First-principles data

r2SCAN+DMFT at 600 K with a fixed double counting, paramagnetic run on L21 Co2NbAl, double counting: fixed, kelvin: 600 finished: charge gap of the paramagnetic DMFT solution = 0.0 eV
r2SCAN+DMFT at 600 K with a fixed double counting, paramagnetic run on half-Heusler MnIrSb, double counting: fixed, kelvin: 600 finished: charge gap of the paramagnetic DMFT solution = 0.0 eV, largest long-lived local moment along one axis in paramagnetic DMFT = 3.54 μB, max. local √⟨m_z²⟩ (DMFT) = 3.72 μB
r2SCAN+DMFT at 600 K with a fixed double counting, paramagnetic run on AlTi2Se4 (space group P2_1/m), double counting: fixed, kelvin: 600 finished: charge gap of the paramagnetic DMFT solution = 0.0 eV, largest long-lived local moment along one axis in paramagnetic DMFT = 0.66 μB, max. local √⟨m_z²⟩ (DMFT) = 1.67 μB
r2SCAN+DMFT at 600 K with a fixed double counting, paramagnetic run on α-Fe, double counting: fixed, kelvin: 600 finished: charge gap of the paramagnetic DMFT solution = 0.0 eV; vs expt.: Fe (Im-3m): band gap = 0 eV (a metal, no gap)
r2SCAN+DMFT at 600 K with a fixed double counting, paramagnetic run on CsCl-type FeRh, double counting: fixed, kelvin: 600 finished: charge gap of the paramagnetic DMFT solution = 0.0 eV, largest long-lived local moment along one axis in paramagnetic DMFT = 2.79 μB, max. local √⟨m_z²⟩ (DMFT) = 2.96 μB
r2SCAN+DMFT at 600 K with a fixed double counting, paramagnetic run on Fe3Rh2Ga (space group Immm), double counting: fixed, kelvin: 600 finished: charge gap of the paramagnetic DMFT solution = 0.0 eV, largest long-lived local moment along one axis in paramagnetic DMFT = 2.68 μB, max. local √⟨m_z²⟩ (DMFT) = 2.88 μB
r2SCAN+DMFT at 600 K with a fixed double counting, paramagnetic run on Fe5Ni6Ga (space group P-3m1), double counting: fixed, kelvin: 600 finished: charge gap of the paramagnetic DMFT solution = 0.0 eV, largest long-lived local moment along one axis in paramagnetic DMFT = 2.35 μB, max. local √⟨m_z²⟩ (DMFT) = 2.65 μB
r2SCAN+DMFT at 600 K with no U on the anions, paramagnetic run on CuHfF7 (space group P21), double counting: following, kelvin: 600 finished: charge gap of the paramagnetic DMFT solution = 2.2 eV, largest long-lived local moment along one axis in paramagnetic DMFT = 1.54 μB, max. local √⟨m_z²⟩ (DMFT) = 1.64 μB
r2SCAN+DMFT at 600 K with a fixed double counting, paramagnetic run on MnNi2Pt3 (space group Cmmm), double counting: fixed, kelvin: 600 finished: charge gap of the paramagnetic DMFT solution = 0.0 eV, largest long-lived local moment along one axis in paramagnetic DMFT = 3.80 μB, max. local √⟨m_z²⟩ (DMFT) = 3.91 μB
r2SCAN+DMFT at 600 K with no U on the anions, paramagnetic run on Cu(BF4)F2 (space group C2/m), double counting: following, kelvin: 600 finished: charge gap of the paramagnetic DMFT solution = 0.0 eV
r2SCAN+DMFT at 600 K, paramagnetic run on Na9Ir8O24 (space group P-1), double counting: following, kelvin: 600 finished: charge gap of the paramagnetic DMFT solution = 0.0 eV, effective mass enhancement from dynamical mean-field theory = 1.38
r2SCAN+DMFT at 600 K with a fixed double counting, paramagnetic run on FeB (space group Cmcm), double counting: fixed, kelvin: 600 finished: charge gap of the paramagnetic DMFT solution = 0.0 eV; vs expt.: FeB (Pnma): band gap = 0 eV (a metal, no gap)
r2SCAN+DMFT at 600 K with a fixed double counting, paramagnetic run on TaMnCo2Sb2 (space group I-42d), double counting: fixed, kelvin: 600 finished: charge gap of the paramagnetic DMFT solution = 0.0 eV, largest long-lived local moment along one axis in paramagnetic DMFT = 3.70 μB, max. local √⟨m_z²⟩ (DMFT) = 3.84 μB
r2SCAN+DMFT at 600 K with a fixed double counting, paramagnetic run on Ni3CuN (space group Pm-3m), double counting: fixed, kelvin: 600 finished: charge gap of the paramagnetic DMFT solution = 0.0 eV; vs expt.: Ni3CuN (perovskite, Pm-3m): band gap = 0 eV (a metal, no gap)
r2SCAN+DMFT at 600 K, paramagnetic run on RuReSiO8 (space group C222_1), double counting: following, kelvin: 600 finished: charge gap of the paramagnetic DMFT solution = 0.0 eV, largest long-lived local moment along one axis in paramagnetic DMFT = 1.81 μB, max. local √⟨m_z²⟩ (DMFT) = 2.28 μB
r2SCAN+DMFT at 600 K, paramagnetic run on CsIr3O6 (space group Cmcm), double counting: following, kelvin: 600 finished: charge gap of the paramagnetic DMFT solution = 0.0 eV, Sommerfeld coefficient γ per formula unit from DMFT = 15.7 mJ/(mol K²)
r2SCAN+DMFT at 600 K with a fixed double counting, paramagnetic run on Hf2FeCo5B2 (space group P4/mbm), double counting: fixed, kelvin: 600 finished: charge gap of the paramagnetic DMFT solution = 0.0 eV, largest long-lived local moment along one axis in paramagnetic DMFT = 2.58 μB, max. local √⟨m_z²⟩ (DMFT) = 2.79 μB
r2SCAN+DMFT at 600 K with a fixed double counting, paramagnetic run on Ta2Co3Rh3 (space group Im-3m), double counting: fixed, kelvin: 600 finished: charge gap of the paramagnetic DMFT solution = 0.0 eV, effective mass enhancement from dynamical mean-field theory = 1.39, Sommerfeld coefficient γ per formula unit from DMFT = 17.1 mJ/(mol K²), largest long-lived local moment along one axis in paramagnetic DMFT = 0.25 μB, max. local √⟨m_z²⟩ (DMFT) = 1.44 μB
r2SCAN+DMFT at 600 K, paramagnetic run on Sr6Ru5O18 (space group R-3), double counting: following, kelvin: 600 finished: charge gap of the paramagnetic DMFT solution = 0.0 eV, max. local √⟨m_z²⟩ (DMFT) = 2.47 μB
r2SCAN+DMFT at 600 K with a fixed double counting, paramagnetic run on Fe7Ni8Ge8 (space group F-43m), double counting: fixed, kelvin: 600 finished: charge gap of the paramagnetic DMFT solution = 0.0 eV, largest long-lived local moment along one axis in paramagnetic DMFT = 2.32 μB, max. local √⟨m_z²⟩ (DMFT) = 2.64 μB
r2SCAN+DMFT at 600 K with U = 8 eV, paramagnetic run on perovskite CdVO3, u: 8.0, double counting: following, kelvin: 600 finished: charge gap of the paramagnetic DMFT solution = 0.0 eV, largest long-lived local moment along one axis in paramagnetic DMFT = 1.00 μB, max. local √⟨m_z²⟩ (DMFT) = 1.51 μB
r2SCAN+DMFT at 600 K with a fixed double counting, paramagnetic run on full-Heusler Co2FeGe, double counting: fixed, kelvin: 600 finished: charge gap of the paramagnetic DMFT solution = 0.0 eV, largest long-lived local moment along one axis in paramagnetic DMFT = 2.56 μB, max. local √⟨m_z²⟩ (DMFT) = 2.76 μB
r2SCAN+DMFT at 600 K, paramagnetic run on CuOsO4 (space group Cmmm), double counting: following, kelvin: 600 finished: charge gap of the paramagnetic DMFT solution = 0.0 eV
r2SCAN+DMFT at 1200 K with a fixed double counting, paramagnetic run on Zr3NbMoMnGe3 (space group Immm), double counting: fixed, kelvin: 1200 finished: charge gap of the paramagnetic DMFT solution = 0.0 eV, largest long-lived local moment along one axis in paramagnetic DMFT = 2.59 μB, max. local √⟨m_z²⟩ (DMFT) = 3.00 μB